Relaxed structures from a DFT study of these cases:
- a 2-atom Rh cluster on bare IrO2(110)
- a single Rh adatom on bare IrO2(110)
- a 3-atom Rh cluster on bare IrO2(110)
- a 4-atom Rh cluster on bare IrO2(110)
- a 5-atom Rh cluster on bare IrO2(110)
- a 6-atom Rh cluster on bare IrO2(110)

They can include metastable forms and reference structures, such as a clean host or a free molecule. Learned potentials proposed many of the starting structures, and made any amorphous part.

A slab (Ir36O72Rh3, net moment 3.3 μB), relaxed in RPBE with the first 36 atoms held:
111
Lattice="11.395 0 0 -4.3741 10.5221 0 0 0 27.2" pbc="T T F"
O 0 0 2
O 8.767 1.754 2
O 6.139 3.507 2
O 3.51 5.261 2
O 0.882 7.015 2
O -1.746 8.768 2
O 2.398 0.748 3.21
Ir 4.383 0.877 3.21
Ir 10.081 0.877 3.21
O 6.369 1.006 3.21
O -0.23 2.501 3.21
Ir 1.755 2.63 3.21
Ir 7.453 2.63 3.21
O 3.741 2.76 3.21
O 8.536 4.255 3.21
Ir -0.873 4.384 3.21
Ir 4.824 4.384 3.21
O 1.112 4.514 3.21
O 5.908 6.008 3.21
Ir 2.196 6.138 3.21
Ir 7.894 6.138 3.21
O -1.516 6.267 3.21
O 3.28 7.762 3.21
Ir -0.432 7.892 3.21
Ir 5.266 7.892 3.21
O 7.251 8.021 3.21
O 0.652 9.516 3.21
Ir -3.06 9.645 3.21
Ir 2.638 9.645 3.21
O 4.623 9.775 3.21
O 0 0 4.419
O 8.767 1.754 4.419
O 6.139 3.507 4.419
O 3.51 5.261 4.419
O 0.882 7.015 4.419
O -1.746 8.768 4.419
O 4.501 1.071 5.179
O 1.892 2.845 5.183
O -0.727 4.593 5.183
O 8.028 6.321 5.179
O 5.405 8.101 5.186
O 2.777 9.854 5.186
O 2.022 0.193 6.347
O -0.601 1.945 6.348
O 8.168 3.695 6.347
O 5.536 5.449 6.344
O 0.278 8.957 6.344
Ir 0.039 0.06 6.432
Ir 5.731 0.054 6.423
Ir 3.1 1.816 6.431
Ir 8.807 1.813 6.432
Ir 0.48 3.565 6.438
Ir 6.181 3.565 6.435
Ir -2.142 5.314 6.431
Ir 3.551 5.317 6.433
Ir 0.919 7.074 6.433
Ir 6.616 7.066 6.423
O 2.909 7.206 6.351
Ir -1.709 8.83 6.435
Ir 3.989 8.824 6.438
O 6.817 1.68 6.512
O 4.192 3.433 6.52
O 1.564 5.19 6.524
O -1.067 6.942 6.52
O 7.701 8.693 6.512
O 5.075 10.452 6.494
O 4.321 0.797 7.682
O 1.702 2.556 7.704
O -0.922 4.307 7.704
O 7.844 6.049 7.682
O 5.271 7.84 7.684
O 2.588 9.631 7.684
O 0.125 0.153 8.441
O 8.86 1.927 8.441
O 6.23 3.659 8.45
O 3.59 5.358 8.436
O 0.941 7.126 8.436
O -1.641 8.911 8.45
O 4.711 9.906 9.357
Ir 4.457 0.999 9.641
Ir 7.978 6.253 9.641
Ir 10.162 0.999 9.671
O 6.432 1.138 9.702
Ir 1.83 2.744 9.679
Ir 7.505 2.763 9.734
O 3.815 2.88 9.734
Ir -0.797 4.497 9.679
Ir 4.908 4.517 9.742
Ir 2.246 6.212 9.679
O -1.433 6.382 9.734
O 3.347 7.863 9.662
Ir -0.341 8.02 9.742
Ir 5.359 8.041 9.71
O 7.348 8.129 9.702
Ir -2.958 9.744 9.734
Ir 2.74 9.789 9.71
O 1.178 4.612 9.756
O 2.482 0.871 9.875
O -0.151 2.62 9.916
O 8.618 4.379 9.875
O 6.003 6.142 9.873
O 0.738 9.655 9.873
O 6.181 3.583 10.945
O 3.576 5.423 10.937
O 1.007 7.138 10.938
O -1.692 8.837 10.945
O 8.768 1.727 10.985
O 6.995 10.513 10.985
Rh 3.505 8.1 11.819
Rh 8.08 0.117 12.005
Rh 5.773 9.259 12.005

A slab (Ir36O72Rh3, net moment 2.4 μB), relaxed in PBEsol with the first 36 atoms held:
111
Lattice="11.395 0 0 -4.3741 10.5221 0 0 0 27.2" pbc="T T F"
O 0 0 2
O 8.767 1.754 2
O 6.139 3.507 2
O 3.51 5.261 2
O 0.882 7.015 2
O -1.746 8.768 2
O 2.398 0.748 3.21
Ir 4.383 0.877 3.21
Ir 10.081 0.877 3.21
O 6.369 1.006 3.21
O -0.23 2.501 3.21
Ir 1.755 2.63 3.21
Ir 7.453 2.63 3.21
O 3.741 2.76 3.21
O 8.536 4.255 3.21
Ir -0.873 4.384 3.21
Ir 4.824 4.384 3.21
O 1.112 4.514 3.21
O 5.908 6.008 3.21
Ir 2.196 6.138 3.21
Ir 7.894 6.138 3.21
O -1.516 6.267 3.21
O 3.28 7.762 3.21
Ir -0.432 7.892 3.21
Ir 5.266 7.892 3.21
O 7.251 8.021 3.21
O 0.652 9.516 3.21
Ir -3.06 9.645 3.21
Ir 2.638 9.645 3.21
O 4.623 9.775 3.21
O 0 0 4.419
O 8.767 1.754 4.419
O 6.139 3.507 4.419
O 3.51 5.261 4.419
O 0.882 7.015 4.419
O -1.746 8.768 4.419
O 4.496 1.073 5.135
O 1.898 2.859 5.14
O -0.718 4.604 5.14
O 8.032 6.317 5.135
O 5.403 8.096 5.137
O 2.773 9.851 5.137
Ir 5.729 0.06 6.333
O 2.021 0.192 6.284
Ir 3.101 1.82 6.348
O -0.601 1.945 6.284
O 8.169 3.693 6.285
Ir -2.138 5.316 6.348
O 5.536 5.447 6.282
Ir 6.623 7.067 6.333
O 2.909 7.206 6.288
Ir 3.993 8.83 6.346
O 0.276 8.957 6.282
Ir 0.042 0.063 6.366
O 6.82 1.688 6.434
Ir 8.809 1.817 6.366
O 4.196 3.439 6.447
Ir 0.482 3.569 6.356
Ir 6.182 3.569 6.37
Ir 3.553 5.32 6.367
O -1.063 6.948 6.447
Ir 0.92 7.077 6.367
O 7.707 8.699 6.434
Ir -1.706 8.832 6.37
O 5.081 10.46 6.403
O 1.568 5.196 6.451
O 5.285 7.855 7.544
O 2.596 9.65 7.544
O 4.317 0.793 7.552
O 1.702 2.555 7.577
O -0.922 4.306 7.577
O 7.841 6.045 7.552
O 0.127 0.156 8.323
O 8.862 1.932 8.323
O 6.231 3.662 8.331
O 3.589 5.353 8.318
O 0.936 7.122 8.318
O -1.639 8.913 8.331
O 4.716 9.914 9.134
O 3.353 7.872 9.398
Ir 4.465 1.014 9.473
Ir 10.169 1.008 9.504
O 6.435 1.147 9.544
Ir 1.837 2.758 9.511
Ir -0.787 4.509 9.511
Ir 2.251 6.22 9.508
Ir 7.989 6.266 9.473
Ir 5.366 8.051 9.51
O 7.356 8.136 9.543
Ir 2.747 9.799 9.51
Ir 7.514 2.775 9.566
O 3.818 2.891 9.581
Ir 4.919 4.533 9.572
O 1.183 4.62 9.612
O -1.425 6.389 9.581
Ir -0.33 8.036 9.572
Ir -2.95 9.758 9.566
O 2.491 0.885 9.675
O -0.142 2.634 9.727
O 8.628 4.393 9.675
O 6.015 6.158 9.671
O 0.749 9.672 9.67
O 6.195 3.606 10.736
O 3.607 5.476 10.73
O 1.043 7.186 10.73
O -1.677 8.858 10.736
O 8.757 1.72 10.766
O 6.993 10.5 10.766
Rh 3.503 8.095 11.479
Rh 8.113 0.092 11.71
Rh 5.738 9.28 11.71

A slab (Ir36O72Rh3, net moment 3.7 μB), relaxed in RPBE with the first 36 atoms held:
111
Lattice="11.395 0 0 -4.3741 10.5221 0 0 0 27.2" pbc="T T F"
O 0 0 2
O 8.767 1.754 2
O 6.139 3.507 2
O 3.51 5.261 2
O 0.882 7.015 2
O -1.746 8.768 2
O 2.398 0.748 3.21
Ir 4.383 0.877 3.21
Ir 10.081 0.877 3.21
O 6.369 1.006 3.21
O -0.23 2.501 3.21
Ir 1.755 2.63 3.21
Ir 7.453 2.63 3.21
O 3.741 2.76 3.21
O 8.536 4.255 3.21
Ir -0.873 4.384 3.21
Ir 4.824 4.384 3.21
O 1.112 4.514 3.21
O 5.908 6.008 3.21
Ir 2.196 6.138 3.21
Ir 7.894 6.138 3.21
O -1.516 6.267 3.21
O 3.28 7.762 3.21
Ir -0.432 7.892 3.21
Ir 5.266 7.892 3.21
O 7.251 8.021 3.21
O 0.652 9.516 3.21
Ir -3.06 9.645 3.21
Ir 2.638 9.645 3.21
O 4.623 9.775 3.21
O 0 0 4.419
O 8.767 1.754 4.419
O 6.139 3.507 4.419
O 3.51 5.261 4.419
O 0.882 7.015 4.419
O -1.746 8.768 4.419
O 4.492 1.057 5.178
O 1.883 2.827 5.181
O -0.74 4.577 5.181
O 8.019 6.307 5.177
O 5.4 8.096 5.188
O 2.775 9.848 5.189
Ir 0.037 0.049 6.429
Ir 5.724 0.051 6.426
O 2.02 0.181 6.356
Ir 3.096 1.806 6.433
Ir 8.798 1.807 6.429
O -0.608 1.935 6.352
Ir 0.474 3.556 6.437
Ir 6.171 3.557 6.444
O 8.158 3.689 6.356
Ir -2.149 5.306 6.432
Ir 3.545 5.307 6.434
O 5.531 5.442 6.358
Ir 0.911 7.065 6.434
Ir 6.616 7.059 6.425
O 2.903 7.197 6.361
Ir -1.713 8.818 6.444
Ir 3.984 8.817 6.439
O 0.273 8.95 6.359
O 6.808 1.674 6.504
O 4.184 3.423 6.514
O 1.557 5.18 6.52
O -1.073 6.931 6.514
O 7.698 8.683 6.504
O 5.07 10.445 6.488
O 4.324 0.798 7.693
O 1.698 2.547 7.7
O -0.928 4.299 7.7
O 7.844 6.052 7.692
O 5.294 7.847 7.687
O 2.585 9.654 7.688
O 0.116 0.131 8.433
O 8.843 1.912 8.432
O 3.575 5.315 8.437
O 0.907 7.095 8.436
O 6.205 3.609 8.471
O -1.677 8.871 8.471
O 4.712 9.909 9.394
O 3.328 7.835 9.526
Ir 4.471 0.975 9.663
Ir 10.191 1.043 9.659
Ir 1.839 2.73 9.676
Ir -0.813 4.5 9.675
Ir 2.224 6.181 9.661
Ir 7.952 6.257 9.661
Ir 5.324 8.008 9.692
Ir 2.724 9.743 9.694
O 2.483 0.85 9.846
O 6.443 1.101 9.797
O -0.144 2.631 9.835
Ir 7.512 2.733 9.755
O 3.817 2.854 9.78
O 8.599 4.373 9.845
Ir 4.909 4.496 9.758
O 1.165 4.592 9.768
O -1.458 6.374 9.777
Ir -0.361 8.013 9.758
O 7.311 8.126 9.794
Ir -2.989 9.739 9.755
O 5.977 6.128 9.865
O 0.737 9.625 9.867
O -0.019 0.085 10.954
O 8.852 1.771 10.951
O 6.196 3.591 10.961
O 3.547 5.424 10.96
O 1.016 7.111 10.958
O -1.692 8.852 10.961
Rh 4.744 9.932 11.623
Rh 3.29 7.751 11.7
Rh 4.053 8.869 13.662

A slab (Ir36O72Rh3, net moment 3.3 μB), relaxed in PBEsol with the first 36 atoms held:
111
Lattice="11.395 0 0 -4.3741 10.5221 0 0 0 27.2" pbc="T T F"
O 0 0 2
O 8.767 1.754 2
O 6.139 3.507 2
O 3.51 5.261 2
O 0.882 7.015 2
O -1.746 8.768 2
O 2.398 0.748 3.21
Ir 4.383 0.877 3.21
Ir 10.081 0.877 3.21
O 6.369 1.006 3.21
O -0.23 2.501 3.21
Ir 1.755 2.63 3.21
Ir 7.453 2.63 3.21
O 3.741 2.76 3.21
O 8.536 4.255 3.21
Ir -0.873 4.384 3.21
Ir 4.824 4.384 3.21
O 1.112 4.514 3.21
O 5.908 6.008 3.21
Ir 2.196 6.138 3.21
Ir 7.894 6.138 3.21
O -1.516 6.267 3.21
O 3.28 7.762 3.21
Ir -0.432 7.892 3.21
Ir 5.266 7.892 3.21
O 7.251 8.021 3.21
O 0.652 9.516 3.21
Ir -3.06 9.645 3.21
Ir 2.638 9.645 3.21
O 4.623 9.775 3.21
O 0 0 4.419
O 8.767 1.754 4.419
O 6.139 3.507 4.419
O 3.51 5.261 4.419
O 0.882 7.015 4.419
O -1.746 8.768 4.419
O 4.502 1.079 5.135
O 1.897 2.851 5.139
O -0.724 4.599 5.139
O 8.036 6.325 5.134
O 5.411 8.112 5.141
O 2.785 9.864 5.142
Ir 5.73 0.068 6.337
O 2.025 0.19 6.284
Ir 3.103 1.82 6.349
O -0.602 1.945 6.28
O 8.165 3.697 6.284
Ir -2.139 5.318 6.348
O 5.538 5.452 6.287
Ir 6.63 7.071 6.335
O 2.91 7.208 6.29
O 0.28 8.96 6.288
Ir 0.046 0.062 6.362
O 6.818 1.692 6.434
Ir 8.806 1.821 6.362
O 4.194 3.44 6.448
Ir 0.483 3.569 6.354
Ir 6.179 3.571 6.377
Ir 3.554 5.32 6.368
O -1.062 6.947 6.448
Ir 0.92 7.078 6.368
O 7.712 8.699 6.434
Ir -1.703 8.831 6.377
Ir 3.994 8.832 6.35
O 5.081 10.462 6.413
O 1.568 5.196 6.455
O 4.32 0.796 7.561
O 1.695 2.546 7.571
O -0.928 4.296 7.571
O 7.843 6.047 7.559
O 5.31 7.869 7.55
O 2.599 9.677 7.553
O 0.133 0.155 8.314
O 8.858 1.938 8.313
O 6.219 3.631 8.348
O 3.589 5.335 8.321
O 0.919 7.115 8.32
O -1.662 8.894 8.348
O 4.732 9.938 9.218
O 3.347 7.864 9.314
Ir 4.487 1.008 9.488
Ir 10.215 1.08 9.49
Ir 1.859 2.761 9.504
Ir -0.792 4.53 9.503
Ir 2.24 6.205 9.495
Ir 7.975 6.284 9.486
Ir 5.347 8.03 9.503
Ir 2.736 9.772 9.508
O 6.456 1.127 9.618
O -0.122 2.663 9.645
Ir 7.532 2.759 9.579
O 3.832 2.881 9.61
Ir 4.929 4.529 9.585
O 1.182 4.618 9.604
O -1.439 6.398 9.607
Ir -0.339 8.044 9.584
O 7.331 8.147 9.614
Ir -2.973 9.767 9.58
O 2.502 0.881 9.654
O 8.62 4.402 9.651
O 6 6.16 9.668
O 0.757 9.658 9.672
O -0.006 0.099 10.744
O 8.861 1.792 10.741
O 6.219 3.625 10.747
O 1.051 7.166 10.75
O -1.67 8.885 10.746
O 3.586 5.481 10.753
Rh 4.759 9.943 11.324
Rh 3.329 7.797 11.402
Rh 4.081 8.894 13.326

A slab (Ir36O72Rh4, net moment 2.3 μB), relaxed in r2SCAN+rVV10 with the first 36 atoms held:
112
Lattice="11.395 0 0 -4.3741 10.5221 0 0 0 27.2" pbc="T T F"
O 0 0 2
O 8.767 1.754 2
O 6.139 3.507 2
O 3.51 5.261 2
O 0.882 7.015 2
O -1.746 8.768 2
O 2.398 0.748 3.21
Ir 4.383 0.877 3.21
Ir 10.081 0.877 3.21
O 6.369 1.006 3.21
O -0.23 2.501 3.21
Ir 1.755 2.63 3.21
Ir 7.453 2.63 3.21
O 3.741 2.76 3.21
O 8.536 4.255 3.21
Ir -0.873 4.384 3.21
Ir 4.824 4.384 3.21
O 1.112 4.514 3.21
O 5.908 6.008 3.21
Ir 2.196 6.138 3.21
Ir 7.894 6.138 3.21
O -1.516 6.267 3.21
O 3.28 7.762 3.21
Ir -0.432 7.892 3.21
Ir 5.266 7.892 3.21
O 7.251 8.021 3.21
O 0.652 9.516 3.21
Ir -3.06 9.645 3.21
Ir 2.638 9.645 3.21
O 4.623 9.775 3.21
O 0 0 4.419
O 8.767 1.754 4.419
O 6.139 3.507 4.419
O 3.51 5.261 4.419
O 0.882 7.015 4.419
O -1.746 8.768 4.419
O 4.461 0.985 5.123
O 1.825 2.743 5.123
O -0.813 4.516 5.125
O 8.01 6.332 5.132
O 5.402 8.076 5.132
O 2.737 9.752 5.125
Ir 5.735 0.037 6.331
O 2.015 0.173 6.31
Ir 3.099 1.798 6.339
O -0.613 1.925 6.309
Ir 0.462 3.556 6.331
O 8.149 3.683 6.304
O 5.526 5.435 6.305
O 2.901 7.184 6.303
O 0.268 8.941 6.308
Ir 0.028 0.041 6.373
O 6.816 1.664 6.401
Ir 8.797 1.798 6.365
O 4.185 3.425 6.38
Ir 6.169 3.553 6.364
O 1.549 5.179 6.401
Ir -2.171 5.311 6.351
Ir 3.541 5.307 6.364
O -1.076 6.928 6.427
Ir 0.912 7.06 6.365
Ir 6.609 7.059 6.364
O 7.693 8.683 6.441
Ir -1.718 8.809 6.373
Ir 3.992 8.803 6.352
O 5.065 10.434 6.427
O 4.434 0.886 7.538
O 1.746 2.684 7.538
O -0.938 4.301 7.559
O 7.839 6.06 7.596
O 5.213 7.807 7.596
O 2.587 9.554 7.558
O 0.032 0.073 8.329
O 8.831 1.849 8.322
O 6.238 3.628 8.321
O 3.584 5.398 8.322
O 0.946 7.111 8.321
O -1.69 8.826 8.329
O 2.465 0.849 9.232
O 3.813 2.866 9.186
Ir 4.436 0.994 9.499
Ir 1.844 2.724 9.499
Ir -0.809 4.504 9.468
Ir 4.892 4.485 9.513
Ir 7.958 6.253 9.522
Ir 5.348 7.994 9.522
Ir 2.723 9.749 9.468
Ir -2.987 9.755 9.52
Ir 10.142 1.007 9.564
O 6.457 1.095 9.559
O -0.17 2.627 9.61
Ir 7.537 2.719 9.56
O 8.602 4.364 9.633
O 1.162 4.629 9.561
Ir 2.245 6.25 9.56
O -1.452 6.38 9.591
O 3.356 7.864 9.632
Ir -0.334 7.998 9.564
O 0.745 9.619 9.611
O 4.703 9.876 9.592
O 5.977 6.11 9.698
O 7.323 8.128 9.67
O 8.828 1.848 10.741
O 0.946 7.107 10.74
O 0.178 0.249 10.789
O 6.102 3.471 10.782
O 3.493 5.218 10.783
O -1.585 9.022 10.789
Rh 3.452 0.187 11.793
Rh 1.453 1.544 11.792
Rh 4.818 2.173 11.761
Rh 2.829 3.521 11.76

A slab (Ir36O72Rh4, net moment 1.3 μB), relaxed in r2SCAN+rVV10 with the first 36 atoms held:
112
Lattice="11.395 0 0 -4.3741 10.5221 0 0 0 27.2" pbc="T T F"
O 0 0 2
O 8.767 1.754 2
O 6.139 3.507 2
O 3.51 5.261 2
O 0.882 7.015 2
O -1.746 8.768 2
O 2.398 0.748 3.21
Ir 4.383 0.877 3.21
Ir 10.081 0.877 3.21
O 6.369 1.006 3.21
O -0.23 2.501 3.21
Ir 1.755 2.63 3.21
Ir 7.453 2.63 3.21
O 3.741 2.76 3.21
O 8.536 4.255 3.21
Ir -0.873 4.384 3.21
Ir 4.824 4.384 3.21
O 1.112 4.514 3.21
O 5.908 6.008 3.21
Ir 2.196 6.138 3.21
Ir 7.894 6.138 3.21
O -1.516 6.267 3.21
O 3.28 7.762 3.21
Ir -0.432 7.892 3.21
Ir 5.266 7.892 3.21
O 7.251 8.021 3.21
O 0.652 9.516 3.21
Ir -3.06 9.645 3.21
Ir 2.638 9.645 3.21
O 4.623 9.775 3.21
O 0 0 4.419
O 8.767 1.754 4.419
O 6.139 3.507 4.419
O 3.51 5.261 4.419
O 0.882 7.015 4.419
O -1.746 8.768 4.419
O 4.263 0.71 5.124
O 1.623 2.464 5.125
O -1.018 4.186 5.129
O 7.759 5.921 5.129
O 5.173 7.714 5.123
O 2.517 9.454 5.113
O 6.736 1.562 6.287
Ir 3.024 1.698 6.336
O 4.112 3.315 6.289
Ir 0.391 3.451 6.348
O 1.48 5.073 6.282
O -1.146 6.823 6.285
Ir 6.547 6.948 6.348
O 7.627 8.576 6.277
Ir 3.917 8.707 6.32
O 4.993 10.333 6.271
Ir 1.286 10.461 6.328
O 1.94 0.07 6.428
Ir 8.722 1.693 6.365
O -0.686 1.822 6.443
Ir 6.095 3.445 6.377
Ir 3.468 5.197 6.364
Ir 9.165 5.2 6.356
Ir 0.839 6.951 6.362
O 2.831 7.081 6.421
Ir -1.79 8.705 6.364
O 0.197 8.834 6.396
Ir 6.977 10.457 6.363
O 8.079 3.574 6.454
O 5.455 5.328 6.451
O 2.676 9.652 7.512
O 4.359 0.872 7.551
O 1.809 2.727 7.561
O -0.823 4.465 7.583
O 7.941 6.209 7.587
O 5.33 7.989 7.554
O 8.683 1.62 8.317
O 6.043 3.375 8.342
O 3.41 5.114 8.315
O 0.78 6.83 8.315
O -1.886 8.6 8.315
O 6.9 10.362 8.314
O 0.543 9.368 9.145
O 2.283 0.619 9.496
Ir 4.296 0.701 9.514
O 6.292 0.833 9.469
O -0.341 2.359 9.513
Ir 1.642 2.49 9.464
Ir 7.37 2.463 9.546
Ir -0.985 4.241 9.496
Ir 7.802 5.995 9.507
O 3.203 7.605 9.496
Ir -0.533 7.751 9.505
Ir 5.176 7.75 9.461
Ir -3.183 9.528 9.549
Ir 2.515 9.487 9.485
Ir 9.97 0.725 9.557
O 8.43 4.112 9.588
Ir 4.718 4.271 9.555
O 5.823 5.881 9.557
Ir 2.122 5.989 9.556
O 7.155 7.884 9.649
O 4.506 9.625 9.648
O 3.626 2.624 9.675
O 1.005 4.375 9.66
O -1.613 6.12 9.711
O 8.671 1.616 10.728
O 3.437 5.161 10.736
O 6.944 10.426 10.725
O 5.98 3.267 10.802
O 0.884 7.061 10.781
O -1.748 8.757 10.775
Rh 4.825 1.866 11.652
Rh 1.569 8.791 11.654
Rh -0.541 10.032 11.754
Rh 5.972 0.254 12.955

A slab (Ir36O72Rh4, net moment 1.9 μB), relaxed in r2SCAN+rVV10 with the first 36 atoms held:
112
Lattice="11.395 0 0 -4.3741 10.5221 0 0 0 27.2" pbc="T T F"
O 0 0 2
O 8.767 1.754 2
O 6.139 3.507 2
O 3.51 5.261 2
O 0.882 7.015 2
O -1.746 8.768 2
O 2.398 0.748 3.21
Ir 4.383 0.877 3.21
Ir 10.081 0.877 3.21
O 6.369 1.006 3.21
O -0.23 2.501 3.21
Ir 1.755 2.63 3.21
Ir 7.453 2.63 3.21
O 3.741 2.76 3.21
O 8.536 4.255 3.21
Ir -0.873 4.384 3.21
Ir 4.824 4.384 3.21
O 1.112 4.514 3.21
O 5.908 6.008 3.21
Ir 2.196 6.138 3.21
Ir 7.894 6.138 3.21
O -1.516 6.267 3.21
O 3.28 7.762 3.21
Ir -0.432 7.892 3.21
Ir 5.266 7.892 3.21
O 7.251 8.021 3.21
O 0.652 9.516 3.21
Ir -3.06 9.645 3.21
Ir 2.638 9.645 3.21
O 4.623 9.775 3.21
O 0 0 4.419
O 8.767 1.754 4.419
O 6.139 3.507 4.419
O 3.51 5.261 4.419
O 0.882 7.015 4.419
O -1.746 8.768 4.419
O 4.279 0.694 5.126
O 1.629 2.436 5.121
O -0.996 4.203 5.126
O 7.761 5.961 5.122
O 5.115 7.685 5.127
O 2.498 9.427 5.128
O 6.743 1.559 6.274
Ir 3.03 1.693 6.332
O 4.11 3.316 6.274
Ir 0.403 3.444 6.341
O 1.481 5.067 6.289
Ir 9.166 5.202 6.334
O -1.143 6.82 6.284
Ir 6.53 6.957 6.34
O 7.62 8.578 6.275
O 4.992 10.328 6.279
Ir 1.288 10.456 6.347
O 1.948 0.064 6.426
Ir 8.723 1.688 6.362
O -0.685 1.817 6.404
Ir 6.096 3.439 6.363
O 8.079 3.575 6.429
Ir 3.468 5.197 6.365
O 5.453 5.326 6.441
Ir 0.839 6.949 6.376
Ir -1.788 8.701 6.362
Ir 3.908 8.706 6.353
O 0.199 8.833 6.449
Ir 6.979 10.456 6.361
O 2.823 7.079 6.453
O 1.795 2.649 7.54
O 7.947 6.232 7.547
O 4.449 0.971 7.558
O -0.894 4.389 7.561
O 5.321 7.976 7.574
O 2.689 9.722 7.581
O 8.629 1.586 8.31
O 6.018 3.334 8.315
O 3.431 5.115 8.314
O 0.787 6.87 8.339
O -1.844 8.607 8.311
O 6.921 10.332 8.311
O -0.337 2.349 9.175
Ir 7.782 5.989 9.444
O 2.321 0.575 9.493
Ir 4.292 0.721 9.463
Ir 9.978 0.729 9.495
Ir 1.636 2.457 9.521
O 8.42 4.119 9.495
Ir -0.976 4.21 9.529
O 5.803 5.86 9.505
Ir 2.137 5.986 9.538
Ir 5.159 7.744 9.486
Ir -3.134 9.478 9.548
Ir 2.543 9.495 9.498
Ir 7.333 2.502 9.55
Ir 4.72 4.224 9.557
O 1.031 4.342 9.579
O -1.64 6.12 9.63
O 3.185 7.621 9.563
Ir -0.549 7.744 9.557
O 7.146 7.87 9.642
O 0.561 9.367 9.552
O 6.272 0.858 9.653
O 3.629 2.597 9.668
O 4.526 9.625 9.69
O 6.067 3.407 10.726
O 3.437 5.137 10.724
O -1.823 8.65 10.73
O 8.782 1.742 10.764
O 0.747 6.772 10.792
O 6.993 10.514 10.777
Rh 0.715 1.655 11.663
Rh 0.043 5.096 11.72
Rh 10.036 2.975 11.772
Rh 0.733 3.397 13.256

A slab (Ir36O72Rh4, net moment 3.3 μB), relaxed in RPBE with the first 36 atoms held:
112
Lattice="11.395 0 0 -4.3741 10.5221 0 0 0 27.2" pbc="T T F"
O 0 0 2
O 8.767 1.754 2
O 6.139 3.507 2
O 3.51 5.261 2
O 0.882 7.015 2
O -1.746 8.768 2
O 2.398 0.748 3.21
Ir 4.383 0.877 3.21
Ir 10.081 0.877 3.21
O 6.369 1.006 3.21
O -0.23 2.501 3.21
Ir 1.755 2.63 3.21
Ir 7.453 2.63 3.21
O 3.741 2.76 3.21
O 8.536 4.255 3.21
Ir -0.873 4.384 3.21
Ir 4.824 4.384 3.21
O 1.112 4.514 3.21
O 5.908 6.008 3.21
Ir 2.196 6.138 3.21
Ir 7.894 6.138 3.21
O -1.516 6.267 3.21
O 3.28 7.762 3.21
Ir -0.432 7.892 3.21
Ir 5.266 7.892 3.21
O 7.251 8.021 3.21
O 0.652 9.516 3.21
Ir -3.06 9.645 3.21
Ir 2.638 9.645 3.21
O 4.623 9.775 3.21
O 0 0 4.419
O 8.767 1.754 4.419
O 6.139 3.507 4.419
O 3.51 5.261 4.419
O 0.882 7.015 4.419
O -1.746 8.768 4.419
O 4.506 1.06 5.185
O 1.878 2.816 5.185
O -0.776 4.556 5.177
O 8.012 6.332 5.184
O 5.4 8.076 5.184
O 2.76 9.801 5.177
Ir 0.027 0.039 6.439
Ir 5.731 0.037 6.421
O 2.017 0.176 6.371
Ir 3.097 1.796 6.437
Ir 8.796 1.796 6.433
O -0.612 1.926 6.364
Ir 0.462 3.552 6.421
Ir 6.167 3.55 6.433
O 8.15 3.683 6.361
Ir -2.171 5.309 6.433
Ir 3.539 5.304 6.432
O 5.526 5.436 6.363
Ir 0.91 7.058 6.431
Ir 6.607 7.056 6.444
O 2.9 7.186 6.361
Ir -1.72 8.809 6.438
Ir 3.99 8.802 6.433
O 0.267 8.943 6.363
O 6.814 1.662 6.494
O 4.183 3.422 6.481
O 1.548 5.176 6.493
O -1.079 6.925 6.508
O 7.69 8.679 6.517
O 5.063 10.43 6.509
O 4.423 0.86 7.682
O 1.725 2.662 7.682
O -0.948 4.297 7.678
O 7.84 6.064 7.714
O 5.219 7.813 7.714
O 2.586 9.543 7.677
O 0.023 0.057 8.449
O 8.824 1.838 8.448
O 6.233 3.624 8.445
O 3.583 5.394 8.445
O 0.938 7.1 8.447
O -1.703 8.811 8.448
O 2.453 0.83 9.43
O 3.801 2.85 9.371
Ir -0.822 4.486 9.638
Ir 2.712 9.731 9.638
Ir 4.428 0.975 9.693
Ir 10.129 0.986 9.738
Ir 1.829 2.71 9.694
Ir 7.527 2.705 9.736
Ir 4.883 4.472 9.684
Ir 2.236 6.236 9.735
Ir 7.946 6.236 9.701
Ir -0.35 7.977 9.737
Ir 5.336 7.977 9.701
Ir -3.001 9.734 9.688
O 6.446 1.077 9.752
O -0.185 2.614 9.813
O 8.592 4.351 9.839
O 1.148 4.612 9.751
O -1.465 6.36 9.788
O 3.347 7.851 9.838
O 0.738 9.601 9.812
O 4.689 9.857 9.789
O 5.967 6.096 9.905
O 7.31 8.11 9.864
O 0.933 7.087 10.949
O 0.154 0.216 10.987
O 8.813 1.828 10.95
O 6.098 3.464 10.982
O 3.486 5.211 10.982
O -1.607 8.99 10.986
Rh 4.808 2.157 12.021
Rh 2.799 3.516 12.022
Rh 3.451 0.149 12.061
Rh 1.435 1.512 12.06
